{"compound": "trigonal ScGe2SbTe5", "space_group": "P3m1", "system": "neutral Te vacancy (V_{Te}) (next to 3 Ge and 3 Sc), supercell size: 36 atoms, reference: pure elements", "method": "rev-vdW-DF2", "formation energy [eV]": 2.76}
{"compound": "trigonal SrMg2FeH8", "space_group": "P-3m1", "system": "neutral H vacancy (V_{H}) (next to 1 Fe), supercell size: 36 atoms, reference: pure elements", "method": "SCAN", "remark": "doubtful: it includes the strain energy of another functional's geometry", "formation energy [eV]": 1.46}
{"compound": "C4Si", "space_group": "R-3m", "system": "neutral C vacancy (site 4 of 4), 70-atom cell, C-rich", "method": "PET-OMat-S (machine-learned potential)", "formation energy [eV]": 4.16}
{"compound": "kyawthuite (BiSbO4)", "space_group": "C2/c", "system": "neutral Bi-on-Sb antisite, 36-atom cell, from the pure elements", "method": "SevenNet-l3i5 (machine-learned potential)", "formation energy [eV]": 2.48}
{"compound": "WMo3C4", "space_group": "Pmm2", "system": "neutral Mo vacancy (site 1 of 2), 32-atom cell, from the pure elements", "method": "MACE-MPA-0 (machine-learned potential)", "formation energy [eV]": 4.45}
{"compound": "TaZrS4", "space_group": "P2/m", "system": "neutral Ta-on-Zr antisite, 24-atom cell, from the pure elements", "method": "PET-MAD-S 1.6 (machine-learned potential)", "remark": "doubtful: it includes the strain energy of another functional's geometry", "formation energy [eV]": 1.78}
{"compound": "2H-molybdenum(IV) sulfide", "space_group": "P6_3/mmc", "system": "neutral interstitial S (S_{i}), 24-atom cell, S-rich growth conditions", "method": "LDA", "remark": "doubtful: it includes the strain energy of another functional's geometry", "formation energy [eV]": 2.26}
{"compound": "Sn3Ge5", "space_group": "Amm2", "system": "neutral Ge vacancy (site 3 of 4), 32-atom cell, Ge-rich", "method": "r2SCAN+rVV10", "remark": "doubtful: it includes the strain energy of another functional's geometry", "formation energy [eV]": 2.33}